1. gallium mononitride, complex of an indium substitutional on gallium and a boron substitutional on gallium (InGa–BGa), charge +1, spin 1/2, about C1 symmetry, nucleus: N with 3 Ga at 1.93 Å, with the most spin: r2SCAN on HSE06 geometries (remark: in a test radical the isotropic part was over 25% off the all-electron value) isotropic hyperfine parameter A_iso of ¹⁴N 54.7 MHz, ¹⁴N dipolar HFCC A_dip (A∥ = A_iso + 2A_dip) 35.9 MHz
2. aluminium nitride, complex of a germanium substitutional on aluminum and a gallium substitutional on aluminum (GeAl–GaAl), charge 0, spin 1/2, about Cs symmetry, nucleus: N with 3 Al at 1.86 to 1.90 Å and 1 Ge at 1.97 Å, 1.97 Å from the atom with the most spin, mean of 2 alike: r2SCAN on HSE06 geometries (remark: this charge is never the stable one; in a test radical the isotropic part was over 25% off the all-electron value) isotropic hyperfine parameter A_iso of ¹⁴N 81.6 MHz, ¹⁴N dipolar HFCC A_dip (A∥ = A_iso + 2A_dip) 6.43 MHz